Relaxed structures from a DFT study of an O vacancy holding one H in amorphous In2O3 (in cells of 150 atoms)

They can include metastable forms and reference structures, such as a clean host or a free molecule. Learned potentials proposed many of the starting structures, and made any amorphous part.

A periodic cell (1 H, 60 In and 89 O atoms, charge +1), relaxed in r2SCAN:
150
Lattice="12.4864 0 0 0 12.4864 0 0 0 12.4864" pbc="T T T"
O 1.814 10.886 0.089
In 8.242 3.047 0.239
O 7.198 1.092 0.276
O 6.205 3.905 0.273
In 11.061 4.862 0.388
In 2.573 0.365 0.527
O 8.933 5.153 0.454
O 4.63 12.373 0.601
O 3.261 4.578 0.663
In 11.819 1.65 0.876
In 2.7 6.567 0.907
O 11.114 6.93 0.875
O 6.71 7.156 0.933
In 5.164 2.077 1.078
O 9.707 12.279 1.058
In 8.871 7.177 1.162
O 1.322 8.099 1.185
O 0.003 3.775 1.456
O 3.875 9.778 1.732
In 10.66 10.481 1.694
In 6.008 5.363 1.836
In 5.625 8.685 1.927
O 3.048 1.855 2.032
O 9.112 9.054 1.963
O 6.83 11.066 2.141
O 4.396 6.814 2.243
In 7.917 0.589 2.263
O 8.379 2.728 2.257
In 1.824 9.919 2.335
O 12.192 0.697 2.606
In 2.939 3.875 2.573
O 2.476 11.893 2.645
In 12.431 7.337 2.671
O 12.243 9.55 2.709
In 4.692 11.683 2.727
O 5.046 3.747 2.751
O 5.82 1.068 2.896
O 1.726 5.806 2.876
O 7.738 5.737 3.035
O 10.903 5.791 3.239
In 12.361 4.3 3.629
In 8.3 10.043 3.63
In 1.585 1.013 3.658
O 10.269 11.108 3.74
In 8.952 4.082 3.763
O 6.593 8.639 3.794
O 1.642 3.199 4.041
O 2.428 8.694 3.965
In 3.313 6.848 4.105
O 8.598 0.639 4.197
In 10.691 0.742 4.23
In 5.941 2.577 4.322
O 10.726 3.032 4.292
O 4.56 11.066 4.744
In 7.116 6.727 4.81
O 12.403 7.742 4.777
In 11.588 9.805 4.819
O 9.687 8.578 4.892
O 5.116 6.323 5.014
O 0.017 1.247 5.201
O 7.704 3.211 5.215
In 10.618 6.646 5.238
O 0.78 10.973 5.267
O 7.715 10.682 5.547
O 2.774 1.061 5.557
O 4.665 3.575 5.573
O 8.852 5.617 5.557
In 5.851 9.624 5.645
O 12.091 4.992 5.716
O 2.523 5.717 5.779
In 2.357 9.667 5.786
In 2.647 3.235 5.924
In 8.055 0.964 6.214
O 5.94 1.234 6.162
O 4.12 8.599 6.337
In 11.544 2.904 6.422
In 4.423 12.354 6.424
O 10.171 1.117 6.509
O 7.171 8.016 6.509
In 1.03 0.161 6.623
In 0.815 6.633 6.563
In 8.95 9.39 6.678
In 4.341 5.83 6.908
O 10.86 10.369 6.965
O 1.036 2.866 7.209
In 8.476 4.406 7.22
O 11.209 7.31 7.244
O 2.688 11.345 7.179
O 1.337 8.559 7.286
In 5.606 3.111 7.439
O 6.385 5.249 7.471
O 5.509 10.679 7.601
O 7.715 2.568 7.753
O 3.574 3.947 7.807
O 10.518 3.921 8.053
O 8.186 12.275 8.111
In 10.395 12.223 8.188
O 12.364 0.62 8.331
H 4.125 0.821 8.258
In 12.047 9.115 8.258
In 7.148 7.096 8.403
In 4.41 8.904 8.384
O 3.811 6.93 8.645
O 0.823 5.925 8.688
O 8.53 9.147 8.671
In 1.698 4.02 8.784
O 8.841 5.955 8.751
In 11.082 6.043 8.891
In 7.049 10.741 9.098
In 2.488 11.121 9.184
O 0.553 10.661 9.266
O 5.686 2.721 9.523
O 6.167 8.573 9.491
In 7.614 1.557 9.568
O 9.74 1.145 9.895
O 10.548 10.907 9.902
O 11.303 7.971 9.965
In 4.446 1.089 10.101
In 10.498 3.114 10.101
O 3.937 10.076 10.066
O 0.286 3.188 10.201
In 2.386 6.75 10.174
In 0.554 1.119 10.253
O 6.221 12.452 10.261
O 2.481 0.305 10.398
O 2.954 4.611 10.421
O 6.343 5.813 10.498
O 8.338 3.361 10.614
In 9.548 9.147 10.56
O 10.663 5.155 10.756
In 8.446 5.517 10.835
O 1.539 8.614 10.892
In 5.003 4.18 10.967
O 8.121 10.794 11.15
In 0.143 10.632 11.266
In 6.103 7.703 11.424
In 9.752 12.182 11.44
O 8.475 7.6 11.46
O 11.866 0.103 11.701
O 4.095 2.318 11.738
O 3.881 7.382 11.762
O 1.051 5.908 11.881
In 12.379 7.728 11.898
In 1.674 3.825 11.999
In 3.398 9.484 12.028
O 1.212 1.81 12.324
O 10.44 2.766 12.306
O 5.643 9.546 12.335
O 11.152 9.605 12.28
In 6.477 11.508 12.339

A periodic cell (1 H, 60 In and 89 O atoms, charge +1), relaxed in HSE06:
150
Lattice="12.4864 0 0 0 12.4864 0 0 0 12.4864" pbc="T T T"
O 1.846 10.896 0.08
In 8.244 3.037 0.24
O 7.194 1.086 0.306
O 6.212 3.882 0.291
In 11.032 4.869 0.396
In 2.584 0.365 0.535
O 8.919 5.175 0.452
O 4.637 12.356 0.613
O 3.232 4.567 0.652
O 11.109 6.935 0.843
In 11.842 1.677 0.855
In 2.7 6.556 0.912
O 6.731 7.142 0.941
O 9.71 12.249 1.032
In 5.184 2.052 1.08
In 8.892 7.235 1.054
O 1.327 8.079 1.218
O 12.464 3.794 1.449
O 3.886 9.764 1.737
In 10.668 10.477 1.69
In 6.012 5.339 1.834
In 5.603 8.634 1.932
O 3.039 1.835 2.04
O 9.136 9.046 1.959
O 6.864 11.085 2.139
O 8.458 2.693 2.233
O 4.403 6.782 2.244
In 7.932 0.581 2.275
In 1.848 9.899 2.362
O 12.191 0.746 2.593
In 2.927 3.856 2.553
O 5.021 3.727 2.739
In 12.432 7.344 2.678
O 12.259 9.558 2.702
In 4.709 11.67 2.72
O 2.477 11.877 2.656
O 5.823 1.062 2.9
O 1.759 5.79 2.874
O 7.655 5.628 3.112
O 10.964 5.826 3.23
In 1.587 1.014 3.646
In 12.35 4.293 3.627
In 8.298 10.01 3.611
O 10.275 11.098 3.727
In 8.901 4.015 3.789
O 6.587 8.612 3.78
O 1.635 3.201 4.032
O 2.462 8.691 3.99
In 3.294 6.82 4.103
O 8.631 0.639 4.205
In 10.706 0.744 4.215
In 5.871 2.555 4.324
O 10.715 3.048 4.304
O 4.623 11.091 4.734
In 7.077 6.688 4.826
O 12.4 7.746 4.78
In 11.582 9.794 4.807
O 9.706 8.566 4.894
O 5.074 6.356 5.062
O 0.016 1.229 5.188
O 7.648 3.147 5.197
In 10.613 6.633 5.226
O 0.768 10.934 5.298
O 7.717 10.63 5.514
O 2.763 1.058 5.559
O 4.633 3.567 5.573
O 8.852 5.58 5.561
In 5.855 9.616 5.638
O 12.078 4.99 5.708
O 2.499 5.738 5.798
In 2.332 9.629 5.82
In 2.625 3.229 5.923
In 8.065 1.069 6.196
O 5.926 1.247 6.199
In 11.536 2.922 6.42
O 4.126 8.653 6.378
In 4.43 12.345 6.415
O 10.181 1.166 6.527
O 7.187 7.999 6.49
In 1.031 0.14 6.597
In 0.784 6.624 6.568
In 8.953 9.387 6.655
In 4.3 5.851 6.939
O 10.846 10.368 6.972
O 1.015 2.893 7.204
O 11.193 7.29 7.247
O 2.696 11.338 7.171
In 8.489 4.457 7.271
O 1.301 8.539 7.288
In 5.599 3.14 7.428
O 6.37 5.276 7.472
O 5.54 10.685 7.61
O 7.713 2.631 7.754
O 3.555 3.961 7.794
O 10.516 3.944 8.071
O 8.193 12.34 8.086
In 10.395 12.244 8.174
O 12.401 0.565 8.326
H 4.111 0.794 8.271
In 12.035 9.123 8.252
In 7.145 7.121 8.383
In 4.433 8.929 8.41
O 8.506 9.196 8.644
O 0.813 5.923 8.697
O 3.787 6.965 8.655
In 1.69 4.032 8.777
O 8.821 5.987 8.775
In 11.085 6.056 8.91
In 7.077 10.803 9.072
In 2.481 11.155 9.17
O 0.576 10.61 9.304
In 7.625 1.581 9.543
O 5.678 2.728 9.501
O 6.169 8.541 9.503
O 9.744 1.16 9.901
O 10.537 10.928 9.879
O 11.294 7.988 9.958
In 4.467 1.087 10.092
In 10.498 3.125 10.11
O 3.903 10.084 10.062
In 0.564 1.12 10.239
O 0.288 3.175 10.189
In 2.39 6.75 10.188
O 6.25 12.48 10.26
O 2.488 0.328 10.376
O 2.956 4.6 10.415
In 9.542 9.17 10.516
O 8.336 3.359 10.626
O 6.328 5.788 10.557
O 10.647 5.158 10.758
In 8.425 5.511 10.838
O 1.548 8.59 10.931
In 5.004 4.154 10.979
O 8.125 10.81 11.132
In 0.171 10.639 11.288
O 8.477 7.618 11.421
In 6.089 7.693 11.431
In 9.775 12.182 11.427
O 11.889 0.112 11.684
O 4.144 2.295 11.739
O 3.882 7.39 11.786
O 1.06 5.916 11.868
In 12.383 7.732 11.896
In 1.656 3.841 11.978
In 3.408 9.487 12.026
O 1.234 1.824 12.323
O 10.446 2.776 12.3
O 5.653 9.537 12.347
O 11.171 9.62 12.271
In 6.499 11.499 12.352

A periodic cell (1 H, 60 In and 89 O atoms, charge -1), relaxed in r2SCAN:
150
Lattice="12.4864 0 0 0 12.4864 0 0 0 12.4864" pbc="T T T"
In 8.21 3.063 0.232
O 6.181 3.904 0.227
O 7.171 1.102 0.281
In 11.009 4.921 0.383
O 1.748 10.744 0.363
In 2.518 0.323 0.528
O 8.879 5.202 0.463
O 3.229 4.559 0.639
O 4.612 12.317 0.592
In 11.805 1.689 0.843
O 11.084 7.001 0.848
In 2.706 6.556 0.894
O 6.721 7.155 0.906
In 5.147 2.021 1.017
O 9.716 12.309 1.042
In 8.874 7.262 1.074
O 1.321 8.051 1.248
O 12.429 3.84 1.452
In 10.721 10.531 1.659
In 6.017 5.343 1.8
O 3.907 9.746 1.778
In 5.643 8.662 1.928
O 9.157 9.103 1.923
O 3.082 1.801 2.019
O 6.875 11.065 2.123
In 7.928 0.581 2.244
O 4.411 6.783 2.228
O 8.33 2.736 2.255
In 1.833 9.904 2.387
In 2.931 3.821 2.531
O 12.197 0.727 2.581
O 5.038 3.72 2.689
In 12.404 7.329 2.676
O 12.235 9.534 2.72
In 4.706 11.655 2.691
O 2.507 11.876 2.749
O 5.823 1.037 2.873
O 1.734 5.756 2.873
O 7.677 5.676 3.071
O 10.888 5.804 3.216
In 12.352 4.302 3.606
In 8.32 10.049 3.6
In 1.583 0.995 3.685
O 10.293 11.119 3.721
In 8.932 4.058 3.77
O 6.633 8.609 3.781
O 1.627 3.171 4.01
O 2.46 8.662 3.99
In 3.296 6.791 4.069
O 8.606 0.633 4.186
In 10.703 0.741 4.212
In 5.92 2.558 4.26
O 10.725 3.02 4.271
O 4.655 11.029 4.698
In 7.097 6.686 4.823
O 12.408 7.725 4.776
In 11.595 9.793 4.81
O 9.705 8.579 4.873
O 5.091 6.329 5.021
O 0.025 1.183 5.215
O 7.662 3.167 5.192
In 10.612 6.648 5.238
O 0.8 10.916 5.282
O 4.647 3.553 5.49
O 8.858 5.58 5.544
O 7.743 10.662 5.524
O 2.77 1.082 5.613
O 12.046 4.997 5.674
In 5.889 9.591 5.651
O 2.509 5.717 5.765
In 2.36 9.587 5.824
In 2.641 3.295 5.905
In 8.051 1.028 6.19
O 5.912 1.242 6.218
In 4.433 12.322 6.326
In 11.539 2.905 6.422
O 4.167 8.563 6.383
O 10.168 1.168 6.487
O 7.223 8.01 6.488
In 1.04 0.085 6.649
In 0.782 6.566 6.584
In 8.995 9.406 6.666
In 4.305 5.95 6.933
O 10.901 10.382 6.94
O 1.003 3.025 7.128
O 2.765 11.289 7.108
In 8.514 4.462 7.274
O 11.211 7.313 7.254
O 1.356 8.464 7.285
In 5.623 3.201 7.361
O 6.4 5.31 7.421
O 5.536 10.693 7.582
O 7.729 2.621 7.734
O 3.62 4.046 7.761
O 8.219 12.294 8.044
O 10.514 3.953 8.062
In 10.421 12.277 8.159
O 12.372 0.7 8.308
In 12.142 9.194 8.281
In 7.144 7.145 8.399
In 4.364 8.975 8.426
O 0.844 5.859 8.699
O 3.823 6.984 8.696
O 8.543 9.184 8.652
In 1.76 3.904 8.842
O 8.84 6.015 8.756
In 11.124 6.069 8.928
O 0.823 10.69 9.139
In 7.083 10.781 9.066
In 2.765 11.49 9.182
H 2.246 2.144 9.447
O 5.658 2.716 9.429
In 7.607 1.584 9.538
O 6.168 8.617 9.479
O 10.658 10.924 9.81
In 4.413 1.065 9.931
O 9.71 1.169 9.878
O 11.354 8.01 9.956
In 10.461 3.143 10.13
O 3.893 10.069 10.105
In 0.657 1.282 10.231
In 2.344 6.781 10.163
O 6.313 12.472 10.245
O 0.113 3.323 10.306
O 2.958 4.695 10.453
O 6.316 5.832 10.479
In 9.613 9.188 10.515
O 8.299 3.394 10.599
O 10.584 5.22 10.772
In 8.409 5.554 10.831
In 4.973 4.147 10.924
O 1.551 8.649 10.917
O 2.034 12.361 10.924
O 8.201 10.801 11.137
In 0.354 10.807 11.168
In 6.056 7.726 11.4
O 8.482 7.657 11.416
In 9.827 12.177 11.402
O 4.15 2.243 11.647
O 11.851 0.223 11.653
O 3.875 7.417 11.786
O 1.015 5.979 11.882
In 12.398 7.861 11.944
In 1.581 3.913 11.985
In 3.377 9.521 12.059
O 11.267 9.766 12.21
O 10.369 2.818 12.345
O 5.666 9.562 12.343
In 6.498 11.52 12.297
O 1.22 1.92 12.399

A periodic cell (1 H, 60 In and 89 O atoms, charge -1), relaxed in HSE06:
150
Lattice="12.4864 0 0 0 12.4864 0 0 0 12.4864" pbc="T T T"
In 8.216 3.056 0.233
O 6.189 3.883 0.247
O 7.173 1.094 0.304
In 10.995 4.931 0.383
O 1.791 10.736 0.362
In 2.538 0.326 0.512
O 8.878 5.221 0.46
O 3.209 4.553 0.626
O 4.625 12.306 0.599
In 11.826 1.722 0.825
O 11.086 7.007 0.818
In 2.704 6.544 0.9
O 6.74 7.142 0.918
In 5.162 2.001 1.017
In 8.893 7.302 0.998
O 9.705 12.27 1.025
O 1.325 8.034 1.268
O 12.401 3.856 1.454
In 10.723 10.523 1.658
In 6.013 5.323 1.8
O 3.928 9.739 1.79
In 5.629 8.619 1.935
O 9.178 9.089 1.928
O 3.074 1.785 2.01
O 6.904 11.079 2.129
O 8.395 2.705 2.233
O 4.416 6.761 2.234
In 7.938 0.574 2.256
In 1.855 9.894 2.39
In 2.915 3.805 2.504
O 12.187 0.771 2.567
O 5.01 3.704 2.679
In 12.403 7.346 2.681
O 12.252 9.548 2.715
In 4.714 11.644 2.688
O 2.508 11.865 2.762
O 5.822 1.032 2.874
O 1.771 5.742 2.869
O 7.602 5.585 3.136
O 10.937 5.843 3.21
In 12.337 4.3 3.6
In 8.32 10.024 3.589
In 1.578 0.996 3.665
O 10.3 11.108 3.717
In 8.882 3.999 3.793
O 6.629 8.59 3.775
O 1.62 3.171 3.993
O 2.478 8.67 4.009
In 3.279 6.785 4.072
O 8.633 0.634 4.192
In 10.713 0.742 4.2
In 5.85 2.538 4.259
O 10.709 3.038 4.282
O 4.704 11.061 4.698
In 7.064 6.66 4.837
O 12.402 7.731 4.776
In 11.594 9.786 4.805
O 9.721 8.569 4.882
O 5.056 6.366 5.063
O 0.023 1.17 5.193
O 7.602 3.111 5.166
In 10.607 6.636 5.228
O 0.786 10.894 5.322
O 4.62 3.549 5.492
O 8.854 5.551 5.548
O 7.747 10.621 5.501
O 2.763 1.083 5.603
In 5.892 9.593 5.647
O 12.043 4.995 5.662
O 2.488 5.735 5.776
In 2.342 9.578 5.85
In 2.619 3.291 5.894
In 8.055 1.091 6.176
O 5.894 1.247 6.256
In 4.428 12.32 6.329
In 11.527 2.927 6.414
O 4.165 8.628 6.409
O 10.176 1.206 6.5
O 7.229 7.998 6.475
In 1.045 0.092 6.628
In 0.759 6.566 6.587
In 8.997 9.401 6.65
In 4.269 5.949 6.952
O 10.89 10.373 6.955
O 0.987 3.028 7.116
O 2.761 11.306 7.12
In 8.525 4.504 7.315
O 11.201 7.279 7.252
O 1.32 8.46 7.28
In 5.618 3.216 7.351
O 6.386 5.322 7.426
O 5.562 10.697 7.595
O 7.73 2.671 7.725
O 3.603 4.044 7.745
O 8.228 12.346 8.018
O 10.511 3.973 8.075
In 10.421 12.294 8.151
O 12.397 0.65 8.306
In 12.142 9.21 8.285
In 7.135 7.157 8.379
In 4.392 8.99 8.442
O 8.518 9.231 8.63
O 0.843 5.85 8.702
O 3.8 7.009 8.687
In 1.753 3.902 8.828
O 8.819 6.042 8.776
In 11.134 6.077 8.942
In 7.107 10.838 9.044
O 0.832 10.655 9.194
In 2.756 11.497 9.198
H 2.233 2.145 9.435
O 5.657 2.719 9.41
In 7.622 1.61 9.513
O 6.169 8.576 9.491
O 10.631 10.947 9.803
In 4.447 1.053 9.921
O 9.709 1.184 9.884
O 11.345 8.031 9.945
In 10.461 3.152 10.137
O 3.881 10.07 10.106
O 6.354 0.013 10.242
In 0.654 1.28 10.22
In 2.354 6.769 10.169
O 0.107 3.311 10.295
O 2.97 4.684 10.438
O 6.308 5.806 10.534
In 9.601 9.207 10.475
O 8.301 3.397 10.608
O 10.575 5.224 10.768
In 8.398 5.552 10.834
In 4.981 4.122 10.933
O 1.574 8.609 10.937
O 2.016 12.369 10.935
O 8.202 10.81 11.127
In 0.369 10.825 11.203
In 6.052 7.713 11.411
O 8.489 7.67 11.386
In 9.833 12.183 11.397
O 11.852 0.24 11.649
O 4.192 2.223 11.643
O 3.887 7.414 11.813
O 1.025 5.976 11.874
In 12.411 7.865 11.939
In 1.582 3.922 11.953
In 3.393 9.508 12.056
O 11.298 9.775 12.213
O 10.373 2.83 12.339
In 6.518 11.51 12.309
O 1.235 1.941 12.396
O 5.679 9.552 12.354

A periodic cell (60 In and 90 O atoms), relaxed in r2SCAN:
150
Lattice="12.4864 0 0 0 12.4864 0 0 0 12.4864" pbc="T T T"
In 8.262 3.06 0.225
O 1.812 10.817 0.161
O 7.201 1.123 0.282
O 6.226 3.928 0.301
In 11.111 4.858 0.349
O 8.965 5.147 0.423
In 2.543 0.351 0.539
O 4.638 12.422 0.584
O 3.281 4.611 0.719
In 11.777 1.653 0.911
In 2.699 6.584 0.926
O 11.107 6.918 0.911
O 6.693 7.178 0.926
O 9.73 12.294 1.037
In 5.146 2.121 1.115
In 8.859 7.144 1.202
O 1.298 8.078 1.195
O 12.398 3.756 1.556
O 3.899 9.81 1.724
In 10.658 10.475 1.668
In 5.994 5.387 1.859
In 5.628 8.71 1.927
O 3.053 1.869 2.049
O 9.11 9.05 1.961
O 6.856 11.088 2.128
O 8.493 2.74 2.238
In 7.937 0.622 2.252
O 4.399 6.845 2.262
In 1.818 9.922 2.298
O 12.158 0.695 2.639
In 2.932 3.885 2.622
O 2.467 11.903 2.639
In 12.43 7.325 2.69
O 12.226 9.547 2.698
In 4.697 11.714 2.714
O 5.049 3.77 2.795
O 5.842 1.099 2.889
O 1.727 5.804 2.905
O 7.777 5.816 2.988
O 10.84 5.776 3.286
In 8.303 10.055 3.637
In 1.552 1.011 3.659
In 8.993 4.148 3.732
In 12.335 4.298 3.669
O 10.232 11.127 3.718
O 6.605 8.669 3.805
O 2.417 8.666 3.907
O 1.618 3.189 4.065
In 3.342 6.845 4.137
O 8.556 0.698 4.204
In 10.655 0.753 4.26
In 5.98 2.573 4.359
O 10.707 3.031 4.363
O 4.628 11.086 4.711
In 7.129 6.74 4.811
O 12.393 7.745 4.776
In 11.551 9.804 4.796
O 9.666 8.609 4.902
O 5.149 6.247 5
O 12.47 1.226 5.243
O 7.665 3.417 5.164
O 0.745 10.941 5.197
In 10.614 6.665 5.274
O 2.719 1.024 5.521
O 4.644 3.485 5.628
O 8.839 5.692 5.604
O 7.758 10.745 5.597
O 12.073 5.011 5.737
In 2.3 9.582 5.739
In 5.851 9.642 5.662
O 2.54 5.699 5.785
In 2.622 3.169 5.954
O 5.953 1.153 6.099
In 7.996 0.624 6.239
O 4.116 8.558 6.275
In 11.512 2.873 6.445
In 4.362 12.345 6.425
O 10.114 1.016 6.512
O 7.169 8.046 6.508
In 1.018 0.072 6.601
In 0.816 6.59 6.581
In 8.972 9.377 6.725
In 4.363 5.747 6.909
O 10.894 10.354 6.98
O 2.65 11.192 7.044
O 0.992 2.921 7.21
In 8.376 4.334 7.155
O 11.208 7.353 7.255
O 1.351 8.496 7.282
In 5.509 2.922 7.503
O 6.36 5.215 7.522
O 5.495 10.637 7.596
O 7.652 2.455 7.695
O 3.56 3.918 7.838
O 10.46 3.879 8.031
O 8.198 12.17 8.185
In 10.436 12.201 8.195
O 12.407 0.621 8.338
O 3.84 0.742 8.329
In 4.309 8.896 8.347
In 12.137 9.166 8.305
In 7.123 7.078 8.391
O 3.785 6.905 8.621
O 0.802 5.906 8.705
O 8.819 5.927 8.729
O 8.516 9.106 8.704
In 1.696 4.008 8.804
In 11.046 6.055 8.859
In 6.995 10.675 9.139
In 2.706 11.472 9.073
O 0.791 10.699 9.244
O 6.107 8.558 9.466
In 7.641 1.528 9.561
O 5.723 2.705 9.599
O 9.772 1.114 9.884
O 10.658 10.853 9.861
O 11.326 7.966 9.962
O 3.858 10.086 10.007
In 10.516 3.102 10.077
O 0.314 3.155 10.208
In 2.374 6.748 10.17
In 0.589 1.095 10.292
In 4.479 1.108 10.271
O 6.247 12.428 10.302
O 2.971 4.648 10.435
O 6.357 5.828 10.509
O 8.357 3.347 10.592
In 9.581 9.129 10.563
O 2.488 0.28 10.712
O 10.678 5.15 10.723
In 8.465 5.517 10.816
O 1.507 8.565 10.907
In 5.035 4.218 10.97
In 0.251 10.592 11.21
O 8.181 10.78 11.165
In 6.117 7.724 11.416
In 9.831 12.137 11.416
O 8.483 7.595 11.467
O 11.918 0.056 11.717
O 4.055 2.438 11.796
O 3.874 7.401 11.767
O 1.003 5.841 11.938
In 12.362 7.705 11.921
In 1.76 3.796 12.011
In 3.416 9.514 11.977
O 10.463 2.763 12.263
O 5.653 9.58 12.302
O 11.192 9.623 12.252
O 1.172 1.849 12.413
In 6.521 11.527 12.357

A periodic cell (1 H, 60 In and 89 O atoms, charge +1), relaxed in r2SCAN:
150
Lattice="12.4864 0 0 0 12.4864 0 0 0 12.4864" pbc="T T T"
In 8.277 3.041 0.246
O 1.807 10.859 0.172
O 7.201 1.095 0.288
O 6.249 3.925 0.291
In 11.115 4.846 0.35
O 8.975 5.142 0.451
In 2.61 0.305 0.683
O 3.259 4.598 0.692
O 4.698 12.411 0.701
In 11.909 1.611 0.784
In 2.688 6.569 0.907
O 11.121 6.913 0.881
O 6.717 7.151 0.927
O 9.731 12.255 1.023
In 5.22 2.099 1.16
In 8.886 7.163 1.152
O 1.318 8.093 1.205
O 0.1 3.732 1.369
O 3.889 9.77 1.723
In 10.674 10.469 1.699
In 6.002 5.365 1.842
In 5.628 8.665 1.93
O 9.135 9.031 1.971
O 3.002 1.853 2.103
O 6.881 11.056 2.138
O 4.392 6.812 2.248
In 7.949 0.577 2.263
O 8.383 2.712 2.265
In 1.842 9.902 2.361
O 12.216 0.71 2.567
In 2.92 3.882 2.587
In 12.431 7.337 2.695
O 12.256 9.547 2.732
In 4.762 11.65 2.734
O 2.51 11.868 2.722
O 5.038 3.736 2.756
O 1.712 5.805 2.892
O 5.848 1.061 2.966
O 7.733 5.7 3.042
O 10.927 5.784 3.241
In 12.368 4.299 3.64
In 8.32 10.02 3.644
In 1.574 1.014 3.686
O 10.287 11.1 3.743
In 8.952 4.054 3.777
O 6.61 8.612 3.79
O 2.442 8.703 3.997
O 1.63 3.212 4.064
In 3.305 6.847 4.112
O 8.595 0.599 4.205
In 10.694 0.735 4.222
O 10.739 3.019 4.273
In 5.917 2.59 4.354
O 4.625 10.984 4.697
In 7.122 6.699 4.807
O 12.419 7.744 4.805
In 11.605 9.805 4.844
O 9.703 8.556 4.892
O 5.115 6.319 5.012
O 0.019 1.209 5.206
O 7.704 3.157 5.233
In 10.63 6.63 5.261
O 0.788 10.972 5.343
O 2.794 1.079 5.569
O 4.659 3.597 5.585
O 8.857 5.576 5.553
O 7.728 10.626 5.569
O 12.073 4.992 5.729
In 5.876 9.561 5.671
O 2.507 5.742 5.789
In 2.333 9.641 5.838
In 2.639 3.27 5.934
In 8.022 1.011 6.21
O 5.874 1.237 6.27
O 4.115 8.565 6.347
In 4.421 12.298 6.283
In 11.529 2.885 6.432
O 10.123 1.146 6.475
O 7.188 7.973 6.512
In 0.799 6.636 6.612
In 1.072 0.203 6.687
In 8.984 9.338 6.692
In 4.327 5.857 6.911
O 10.871 10.364 6.972
O 1.015 2.895 7.179
O 2.761 11.349 7.174
In 8.475 4.408 7.253
O 11.211 7.336 7.262
O 1.337 8.564 7.369
In 5.57 3.14 7.486
O 6.369 5.246 7.488
O 5.47 10.692 7.596
O 7.663 2.592 7.794
O 3.568 3.977 7.806
O 10.497 3.909 8.058
In 10.338 12.231 8.145
O 8.147 12.283 8.094
O 12.23 0.695 8.245
In 12.098 9.241 8.346
In 7.122 7.09 8.422
In 4.331 8.894 8.391
O 0.828 5.868 8.701
O 3.791 6.909 8.666
O 8.498 9.142 8.672
In 1.714 3.931 8.819
O 8.833 5.968 8.758
In 11.093 6.053 8.892
In 7.02 10.734 9.075
O 2.56 1.054 9.176
In 2.681 11.417 9.225
O 0.733 10.868 9.315
O 6.124 8.575 9.48
In 7.569 1.53 9.584
O 5.569 2.615 9.551
O 10.618 10.842 9.819
O 9.695 1.118 9.894
O 11.323 7.986 9.964
O 3.85 10.018 10.041
In 0.615 1.099 10.107
In 10.496 3.084 10.095
O 0.258 3.164 10.232
In 2.347 6.722 10.175
O 6.173 12.432 10.258
In 4.371 1.087 10.389
O 2.959 4.586 10.441
O 6.343 5.808 10.499
In 9.55 9.134 10.538
O 8.318 3.346 10.617
O 10.657 5.144 10.739
In 8.453 5.505 10.839
O 1.493 8.622 10.901
In 5.011 4.192 10.997
O 8.148 10.805 11.114
H 3.286 12.201 11.112
In 0.211 10.611 11.275
In 6.095 7.707 11.418
In 9.816 12.136 11.402
O 8.474 7.596 11.453
O 11.91 0.108 11.607
O 3.865 7.385 11.759
O 4.101 2.426 11.896
O 1.043 5.895 11.878
In 12.368 7.723 11.915
In 1.705 3.774 12.021
In 3.389 9.481 12.02
O 1.35 1.68 12.188
O 10.466 2.751 12.303
O 5.648 9.558 12.324
O 11.16 9.634 12.267
In 6.517 11.502 12.346
